Computed values

oxygen vacancy with incorporated hydrogen near the interface of amorphous SiO₂ on amorphous InGaZnO₄, model 2, 3.2 Å into the a-InGaZnO₄ from interface 1 / TASK (remark: one site in one model; shallow levels aren't counted; the passivant doesn't stay bonded at the defect; includes a wider rearrangement of the stack) / stable charge with the Fermi level at the VBM of amorphous InGaZnO4: 3 e / stable charge with the Fermi level at the CBM of amorphous InGaZnO4: 1 e
near-interface Sn_Ga plus H in an a-Al₂O₃/a-InGaZnO₄ stack, 0.6 Å into the a-InGaZnO₄ from interface 1 / HISS (remark: one site in one model; shallow levels aren't counted; includes a wider rearrangement of the stack) / stable charge with the Fermi level at the VBM of amorphous InGaZnO4: 2 e / stable charge with the Fermi level at the CBM of amorphous InGaZnO4: 0.00 e